DFT results

[r²SCAN] nickel germanide in No. 62, structure type MnP, b < a < c, shear plane (010), shear direction [001], all other σ_ij = 0: bond length d of the most stretched Ni–Ni pair at a shear strain of 0% = 2.817 Å, bond length d of the most stretched Ni–Ni pair at a shear strain of 1.4% = 2.842 Å, bond length d of the most stretched Ni–Ni pair at a shear strain of 3.5% = 2.892 Å, bond length d of the most stretched Ni–Ni pair at a shear strain of 7% = 3.006 Å, bond length d of the most stretched Ni–Ni pair at a shear strain of 8.8% = 3.078 Å, bond length d of the most stretched Ni–Ni pair at a shear strain of 9.2% = 3.105 Å